formula  space group  functional  result
Ge₅Sr₃  Cmcm, #63  r²SCAN  average Sr Bader charge 1.34 e; average Ge Bader charge -0.81 e
B₂LaOsRh  F222, #22  r²SCAN  formation enthalpy -0.69 eV atom⁻¹
C₁₄H₁₅NO₂S₂  P2₁, #4  r2SCAN+rVV10  formation enthalpy -0.08 eV atom⁻¹
HfNaTe₂  P3̄m1, #164  r2SCAN+rVV10  density of states at the Fermi energy including spin-orbit interaction 0.50 per eV per atom
Co2RhAl3  P4/mmm  r²SCAN  elastic tensor component C11 318 GPa; elastic tensor component C12 125 GPa; elastic tensor component C13 122 GPa; elastic tensor component C33 365 GPa; elastic tensor component C44 142 GPa; elastic tensor component C66 146 GPa
CaIn₃Ir  Pnma, #62  r²SCAN  formation enthalpy -0.47 eV atom⁻¹
chalcophanite (ZnMn₃O₇·3H₂O)  -  r2SCAN+U+rVV10  first-order pressure coefficient of the electronic gap 13.5 meV/GPa; calculated bandgap volume deformation potential αV -1.13 eV; calculated dE_g^dir/d ln V -1.18 eV; logarithmic derivative of the magnetic moment with respect to volume 0.24; bulk modulus 83.9 GPa
AgGa₅La  P4/mmm, #123  r²SCAN  small-sphere absorption in water over the 400–700 nm range 13 μm²/μm³; small-sphere absorption in water over the 700–1350 nm range 3.3 μm²/μm³
EuLiO₉P₃  P1̄, #2  r²SCAN  average Li Bader charge 0.92 e; average Eu Bader charge 1.69 e; average P Bader charge 3.87 e; average O Bader charge -1.58 e
SrMg2IrGa  P4/mmm  r²SCAN  hyperbolic window width 0.00 eV; average interband ε₂ between 800 and 2500 nm 6.1
SrPd2Al5  Immm  r²SCAN  Sr 4d partial density of states at the Fermi level per eV per Sr atom 0.30; Pd 4d partial density of states at the Fermi level per eV per Pd atom 0.14; Al 3p partial density of states at the Fermi level per eV per Al atom 0.27
C₁₄H₉BrO₃S  P2₁, #4  r2SCAN+rVV10  b-axis electron effective mass 22 mₑ; conduction-band effective mass 29° off the bc-plane normal 22 mₑ; electron effective mass along an axis tilted 15 degrees from [101̄] 25 mₑ